Calculated properties

Compound  Case  Method  Remark  Transition level above valence band of amorphous In2O3 (+4/+3) [eV]
an O vacancy with added NH near the interface of amorphous HfO2 on amorphous In2O3  1.0 Å into the amorphous HfO2 from interface 1  r2SCAN meta-GGA  one site in one model; a metastable level in HSE06; the passivant doesn't stay bonded at the defect; the defect moves or rebonds away from this site; a nearby site is lower; a lower state of another sort isn't counted; includes a wider rearrangement of the stack; its depth differs with its charge; the same calculation in HSE06 missed its lab check  1.10